According to PET-OMat-S (machine-learned potential), YMg₅ (No. 65) has a volume per atom of 24.5 Å3/atom.
According to MACE-MPA-0 (machine-learned potential), Nb2Co2SiGe (Pmc21) (4 + 4 superlattice) has a G_Hill of 101.4 GPa, a Young's modulus E in the Hill approximation of 265.1 GPa, a Hill-averaged Poisson ratio of 0.307, a polycrystalline longitudinal sound velocity of 6.720 km/s, a polycrystalline transverse sound velocity of 3.546 km/s and an elastic Debye temperature θ_D of 491.2 K.
According to PET-OMat-S (machine-learned potential), Cs5KSb2 (P-6m2) has a formation energy of -0.38 eV atom⁻¹.
At the MS0 level, Al₂ZnCu₄Mn (No. 123) shows a density of states within about 0.4 eV of the Fermi energy of 0.332 states/eV per atom, an electron spin polarization in an energy window around E_F of -21.71 % and a maximum local spin moment of 3.676 Bohr magnetons.
According to WC, NiCsS₂ (No. 166) (remark: doubtful: it includes the strain energy of another functional's geometry) has a formation energy of -0.59 eV atom⁻¹.
At the TASK level, KNaCu2TeSe (P3m1) (1 + 1 superlattice) shows an effective mass of electrons of 0.18 m_0.
According to HSE12, CaLaTeSe (P4mm) (4 + 4 superlattice) has a volume per atom of 30.3 Å3/atom.
According to PET-OMat-S (machine-learned potential), Mg4RhNiAuAg (R-3m) (2 + 2 superlattice) has a G_Hill of 22.36 GPa, a Young's modulus E in the Hill approximation of 61.67 GPa, an elastic stiffness constant C11 of 144.9 GPa, an elastic stiffness constant C12 of 65.88 GPa, an elastic stiffness constant C13 of 48.69 GPa and an elastic stiffness constant C33 of 147.3 GPa.
According to r²SCAN, Zn₅CdSe₃S₃ (No. 146) (superlattice with a 2 + 2 repeat) has a formation energy of -0.87 eV atom⁻¹.
At the PET-OMat-S (machine-learned potential) level, Cr₄AsP (No. 123) (superlattice with a 1 + 1 repeat) (remark: not the ground state) shows a G_Hill of 63.09 GPa, a Young's modulus E in the Hill approximation of 166.1 GPa, a Hill-averaged Poisson ratio of 0.316, a polycrystalline longitudinal sound velocity of 6.291 km/s, a polycrystalline transverse sound velocity of 3.262 km/s and an elastic Debye temperature θ_D of 444.2 K.
At the PBEsol level, AlGaIn₂Sb₄ (No. 8) shows a volume per atom of 31.8 Å3/atom.
At the PBEsol level, Cu₂Rb₂SSe (No. 38) shows a formation energy of -0.70 eV atom⁻¹.